Simulation summary

2H-MoS2 (P63/mmc) doped on the S site to Te/(Te + S) = 6.25% (2.3×10²¹ cm⁻³) (bulk layered phase, periodic dopants (q = 0), cell fixed to the undoped r2SCAN+rVV10 lattice) was studied in r²SCAN+rVV10 (remark: not checked against measurements), where its average linear lattice expansion if the cell were free to relax equals 1.113 %, its lattice strain parallel to c on releasing the cell constraint equals 2.225 %, its in-plane lattice strain (⊥ c) on relaxing the cell equals 0.558 %, its (Δa/a)/N_dopant equals 4.83 Å^3 and its calculated lattice-strain contribution to the doping-induced band gap change equals 0.110 eV.